amorphous In-Ga-Zn oxide (In:Ga:Zn = 5:1:6), In atom (neighbours O at 2.12, 2.14, 2.17, 2.27, 2.33 and 2.41 Å; nearest metal Zn at 3.02 Å), defect-free, quenched sample 4 | LAK ΔSCF on r2SCAN geometries (remark: not checked against measurements; a learned potential made the glass) | XPS chemical shift ΔEb of the In 3d level relative to its mean in the defect-free film: 0.06 eV
amorphous phase of In-Ga-Zn-O with 3:1:2 cation stoichiometry, In atom (neighbours O at 2.14, 2.15, 2.20, 2.25 and 2.26 Å; H at 1.78 Å; nearest metal Zn at 3.00 Å; 1.78 Å from the defect) at interstitial H (charge -1; as H on metal; nearest metals In at 1.8 Å, Ga at 2.2 Å, Zn at 2.3 Å, In at 3.1 Å and In at 3.3 Å) | HSE06 ΔSCF on r2SCAN geometries (remark: not checked against measurements; a learned potential made the glass; usually not the lowest form at this charge; without the cell's charged background, about 0.2 eV higher per unit of positive charge) | XPS chemical shift ΔEb of the In 3d level relative to its mean in the defect-free film: -0.50 eV
InP, C replacing P, charge -1, atom: In with 1 C at 2.23 Å and 3 P at 2.61 Å, 2.2 Å from the defect | PBEsol ΔSCF on r2SCAN geometries (remark: such values missed their lab check, which had only other elements; one k-point can split like atoms by about 0.3 eV) | In 3d core-level shift relative to the perfect crystal: -0.44 eV
amorphous form of InGaZnO4, In atom (with a share of the trapped electrons; neighbours O at 2.15, 2.21, 2.30 and 2.33 Å; nearest metal Zn at 2.58 Å; 1.74 Å from the defect) at an O vacancy (charge 0; the missing O was bonded to 2 In and 2 Zn; nearest metals In at 1.7 Å, Zn at 1.8 Å, In at 2.4 Å, Ga at 3.0 Å and Zn at 3.5 Å) | r2SCAN ΔSCF (remark: not checked against measurements; a learned potential made the glass; includes a lasting rearrangement of the glass) | XPS chemical shift ΔEb of the In 3d level relative to its mean in the defect-free film: -0.70 eV
amorphous In2O3, In atom (neighbours O at 2.02, 2.04, 2.08 and 2.14 Å; nearest metal In at 3.33 Å; 2.19 Å from the defect) at an O vacancy (charge +2; the missing O was bonded to 4 In; nearest metals In at 2.1 Å, In at 2.2 Å, In at 2.9 Å, In at 3.0 Å and In at 3.9 Å) | LAK ΔSCF on r2SCAN geometries (remark: not checked against measurements; a learned potential made the glass; without the cell's charged background, about 0.2 eV higher per unit of positive charge) | XPS chemical shift ΔEb of the In 3d level relative to its mean in the defect-free film: 0.35 eV
amorphous In-Ga-Zn oxide (In:Ga:Zn = 4:2:3), In atom (neighbours O at 2.05, 2.12, 2.15, 2.17 and 2.25 Å; nearest metal Zn at 3.12 Å), defect-free, quenched sample 6 | HSE06 ΔSCF on r2SCAN geometries (remark: not checked against measurements; a learned potential made the glass) | XPS chemical shift ΔEb of the In 3d level relative to its mean in the defect-free film: 0.18 eV
amorphous In-Ga-Zn oxide (In:Ga:Zn = 3:1:1), In atom (with a share of the trapped electrons; neighbours O at 2.16, 2.18, 2.18 and 2.59 Å; nearest metal Zn at 3.03 Å; 2.01 Å from the defect) at an O vacancy (charge 0; the missing O was bonded to 2 In and 1 Zn; nearest metals In at 2.0 Å, Zn at 2.1 Å, In at 2.6 Å, In at 2.7 Å and Ga at 3.4 Å) | HSE06 ΔSCF on r2SCAN geometries (remark: not checked against measurements; a learned potential made the glass; it may ionize in a larger cell) | XPS chemical shift ΔEb of the In 3d level relative to its mean in the defect-free film: -0.90 eV
amorphous In-Ga-Zn oxide (In:Ga:Zn = 1:3:2), In atom (neighbours O at 2.03, 2.08, 2.10, 2.19 and 2.40 Å; nearest metal Ga at 2.93 Å), defect-free, quenched sample 1 | LAK ΔSCF on r2SCAN geometries (remark: not checked against measurements; a learned potential made the glass) | XPS chemical shift ΔEb of the In 3d level relative to its mean in the defect-free film: -0.11 eV
a-InZnO (In:Zn = 1:5), In atom (neighbours O at 2.07, 2.10, 2.12, 2.13 and 2.15 Å; nearest metal Zn at 3.04 Å), undefected host, quenched structure no. 2 | HSE06 ΔSCF on r2SCAN geometries (remark: not checked against measurements; a learned potential made the glass) | XPS chemical shift ΔEb of the In 3d level relative to its mean in the defect-free film: -0.14 eV
a-InGaO (In:Ga = 3:1), In atom (with a share of the trapped electrons; neighbours O at 2.19, 2.20, 2.27, 2.42 and 2.44 Å; nearest metal In at 2.97 Å; 2.66 Å from the defect) at interstitial H (charge -1; as a hydroxyl; nearest metals In at 2.5 Å, In at 2.7 Å, In at 2.7 Å, In at 2.7 Å and In at 2.8 Å) | HSE06 ΔSCF on r2SCAN geometries (remark: not checked against measurements; a learned potential made the glass; it may ionize in a larger cell; metals trap two of the electrons, and in HSE06 such forms are almost never as stable as charge +1; without the cell's charged background, about 0.2 eV higher per unit of positive charge) | XPS chemical shift ΔEb of the In 3d level relative to its mean in the defect-free film: -0.68 eV
amorphous In-Ga-Zn oxide (In:Ga:Zn = 1:1:2), In atom (with a share of the trapped electrons; neighbours O at 2.10, 2.20 and 2.21 Å; nearest metal In at 2.86 Å; 1.7 Å from the defect) at an O vacancy holding one H (charge -1; as H on metal; the missing O was bonded to 1 In, 1 Ga and 2 Zn; nearest metals In at 1.7 Å, In at 2.1 Å, Zn at 2.2 Å, Ga at 2.7 Å and Zn at 3.2 Å) | LAK ΔSCF on r2SCAN geometries (remark: not checked against measurements; a learned potential made the glass; metals trap two of the electrons, and in HSE06 such forms are almost never as stable as charge +1; includes a lasting rearrangement of the glass; without the cell's charged background, about 0.2 eV higher per unit of positive charge) | XPS chemical shift ΔEb of the In 3d level relative to its mean in the defect-free film: -0.18 eV
a-InGaO (In:Ga = 1:2), In atom (with a share of the trapped electrons; neighbours O at 2.11, 2.14, 2.14 and 2.60 Å; nearest metal In at 2.75 Å; 3.91 Å from the defect) at an O vacancy holding one H (charge -1; as H on metal; the missing O was bonded to 4 Ga; nearest metals Ga at 1.7 Å, Ga at 2.0 Å, Ga at 2.2 Å, Ga at 2.2 Å and Ga at 3.3 Å) | HSE06 ΔSCF on r2SCAN geometries (remark: not checked against measurements; a learned potential made the glass; it may ionize in a larger cell; metals trap two of the electrons, and in HSE06 such forms are almost never as stable as charge +1; without the cell's charged background, about 0.2 eV higher per unit of positive charge) | XPS chemical shift ΔEb of the In 3d level relative to its mean in the defect-free film: -1.02 eV
a-HfO2 on a-In3GaZn2O8, In atom (bonded to 5 O at 2.06 to 2.25 Å; 4.7 Å into the amorphous In3GaZn2O8 from the interface) in a stack | PBEsol ΔSCF on HSE06 geometries (remark: atoms' shifts narrowly missed their lab check; one small model of the interface) | In 3d CLS vs. mean BE inside a-In3GaZn2O8: 0.29 eV | initial-state component of the indium 3d chemical shift from the mean peak position inside the amorphous In3GaZn2O8: 0.30 eV | In 3d final-state shift vs. the mean BE inside the a-In3GaZn2O8 layer: -0.01 eV
amorphous phase of In-Ga-Zn-O with 1:3:6 cation stoichiometry, In atom (neighbours O at 2.01, 2.12, 2.17, 2.40 and 2.51 Å; nearest metal Zn at 3.13 Å; 2.28 Å from the defect) at an O vacancy (charge +2; the missing O was bonded to 1 In and 2 Zn; nearest metals In at 2.3 Å, Zn at 2.6 Å, Zn at 2.9 Å, Zn at 2.9 Å and Zn at 3.1 Å) | r2SCAN ΔSCF (remark: not checked against measurements; a learned potential made the glass; without the cell's charged background, about 0.2 eV higher per unit of positive charge) | XPS chemical shift ΔEb of the In 3d level relative to its mean in the defect-free film: 0.66 eV
CuAu-I ordered In0.5Ga0.5As (P-4m2), missing As atom, In and Ga in alternate (001) planes (the real alloy is mostly random), charge +1, atom: In with 3 As at 2.68 to 2.75 Å and 1 In at 3.04 Å, 2.1 Å from the defect | HSE06 ΔSCF on r2SCAN geometries (remark: such values missed their lab check, which had only other elements; one k-point can split like atoms by about 0.3 eV) | In 3d core-level shift relative to the perfect crystal: 0.17 eV
a-InZnO (In:Zn = 1:2), In atom (neighbours O at 2.09, 2.11, 2.12, 2.18 and 2.24 Å; nearest metal Zn at 2.83 Å), undefected host, quenched structure no. 1 | LAK ΔSCF on r2SCAN geometries (remark: not checked against measurements; a learned potential made the glass) | XPS chemical shift ΔEb of the In 3d level relative to its mean in the defect-free film: -0.20 eV
amorphous SiO2 on amorphous InGaZnO4 (model 2), In atom (bonded to 5 O at 2.06 to 2.25 Å; 2.7 Å from the defect's centre; 0.3 Å into the amorphous InGaZnO4 from the interface) at an O vacancy with added H (charge +3; 0.4 Å into the amorphous InGaZnO4 from the interface) in a stack | HSE06 ΔSCF (remark: atoms' shifts narrowly missed their lab check; one small model of the interface; includes a wider rearrangement of the stack; atoms move off their sites; the passivant doesn't stay bonded at the defect) | core-level shift (CLS) of In 3d from its mean binding energy inside the pristine (defect-free) amorphous InGaZnO4: 1.61 eV
amorphous Al2O3 on amorphous In3GaZn2O8, In atom (bonded to 5 O at 2.05 to 2.18 Å; 2.5 Å from the defect's centre; 5.0 Å into the amorphous In3GaZn2O8 from the interface) at an O vacancy with added F (charge +1; 2.6 Å into the amorphous In3GaZn2O8 from the interface) in a stack | r2SCAN ΔSCF on HSE06 geometries (remark: atoms' shifts narrowly missed their lab check; one small model of the interface) | change in the same atom's In 3d binding energy on introducing the defect: 0.43 eV
amorphous phase of In-Ga-Zn-O with 5:1:3 cation stoichiometry, In atom (with a share of the trapped electrons; neighbours O at 2.09, 2.11 and 2.19 Å; nearest metal In at 2.81 Å; 3.85 Å from the defect) at interstitial H (charge -1; as a hydroxyl; nearest metals Zn at 2.4 Å, Ga at 2.5 Å, In at 2.6 Å, In at 2.7 Å and In at 2.8 Å) | LAK ΔSCF on r2SCAN geometries (remark: not checked against measurements; a learned potential made the glass; metals trap two of the electrons, and in HSE06 such forms are almost never as stable as charge +1; without the cell's charged background, about 0.2 eV higher per unit of positive charge) | XPS chemical shift ΔEb of the In 3d level relative to its mean in the defect-free film: -0.37 eV
a-InGaO (In:Ga = 1:1), In atom (neighbours O at 2.05, 2.09, 2.16, 2.22 and 2.23 Å; nearest metal In at 3.29 Å; 1.92 Å from the defect) at an O vacancy (charge +2; the missing O was bonded to 3 In; nearest metals In at 1.9 Å, In at 2.3 Å, In at 2.4 Å, In at 3.1 Å and Ga at 3.2 Å) | HSE06 ΔSCF on r2SCAN geometries (remark: not checked against measurements; a learned potential made the glass; without the cell's charged background, about 0.2 eV higher per unit of positive charge) | XPS chemical shift ΔEb of the In 3d level relative to its mean in the defect-free film: 0.17 eV
amorphous phase of In-Ga-Zn-O with 3:2:1 cation stoichiometry, In atom (neighbours O at 2.06, 2.17, 2.22, 2.24 and 2.40 Å; H at 1.80 Å; nearest metal Ga at 3.20 Å; 1.8 Å from the defect) at an O vacancy holding one H (charge +1; as H on metal; the missing O was bonded to 2 In and 2 Ga; nearest metals In at 2.0 Å, Ga at 2.3 Å, In at 2.3 Å, Ga at 2.4 Å and In at 2.9 Å) | LAK ΔSCF on r2SCAN geometries (remark: not checked against measurements; a learned potential made the glass; without the cell's charged background, about 0.2 eV higher per unit of positive charge) | XPS chemical shift ΔEb of the In 3d level relative to its mean in the defect-free film: 0.00 eV
a-HfO2 on a-In2O3, In atom (bonded to 5 O at 2.07 to 2.18 Å; 1.4 Å into the amorphous In2O3 from the interface) in a stack | r2SCAN ΔSCF on HSE06 geometries (remark: atoms' shifts narrowly missed their lab check; one small model of the interface) | In 3d CLS vs. mean BE inside a-In2O3: -0.11 eV
amorphous In-Ga-Zn oxide (In:Ga:Zn = 1:1:4), In atom (neighbours O at 2.10, 2.13, 2.13, 2.17 and 2.19 Å; nearest metal Ga at 2.98 Å; 2.29 Å from the defect) at an O vacancy (charge +2; the missing O was bonded to 1 In, 1 Ga and 1 Zn; nearest metals In at 2.3 Å, Zn at 2.5 Å, Ga at 2.7 Å, In at 3.4 Å and In at 3.5 Å) | HSE06 ΔSCF on r2SCAN geometries (remark: not checked against measurements; a learned potential made the glass; without the cell's charged background, about 0.2 eV higher per unit of positive charge) | XPS chemical shift ΔEb of the In 3d level relative to its mean in the defect-free film: 0.36 eV
amorphous phase of In-Ga-Zn-O with 2:3:1 cation stoichiometry, In atom (with a share of the trapped electrons; neighbours O at 2.10, 2.14, 2.25 and 2.41 Å; nearest metal Ga at 2.60 Å; 4.86 Å from the defect) at interstitial H (charge -1; as a hydroxyl; nearest metals Ga at 2.5 Å, In at 2.5 Å, Ga at 2.6 Å, Ga at 3.0 Å and Ga at 3.0 Å) | LAK ΔSCF on r2SCAN geometries (remark: not checked against measurements; a learned potential made the glass; it may ionize in a larger cell; metals trap two of the electrons, and in HSE06 such forms are almost never as stable as charge +1; without the cell's charged background, about 0.2 eV higher per unit of positive charge) | XPS chemical shift ΔEb of the In 3d level relative to its mean in the defect-free film: -0.57 eV
amorphous In-Ga-Zn oxide (In:Ga:Zn = 2:1:1), In atom (with a share of the trapped electrons; neighbours O at 2.18, 2.26, 2.35 and 2.46 Å; nearest metal Zn at 2.60 Å; 4.01 Å from the defect) at interstitial H (charge -1; as a hydroxyl; nearest metals In at 2.5 Å, Zn at 2.5 Å, In at 2.6 Å, In at 2.6 Å and Zn at 2.7 Å) | r2SCAN ΔSCF (remark: not checked against measurements; a learned potential made the glass; metals trap two of the electrons, and in HSE06 such forms are almost never as stable as charge +1; without the cell's charged background, about 0.2 eV higher per unit of positive charge) | XPS chemical shift ΔEb of the In 3d level relative to its mean in the defect-free film: -0.26 eV
wurtzite ZnO (P63mc), In on Zn's site next to Mg on Zn's site, charge +1, atom: In with 4 O at 2.06 to 2.07 Å, part of the defect | HSE06 ΔSCF on r2SCAN geometries (remark: such values missed their lab check, which had only other elements) | In 3d core-level shift with respect to In_Zn in the +1 charge state: 0.00 eV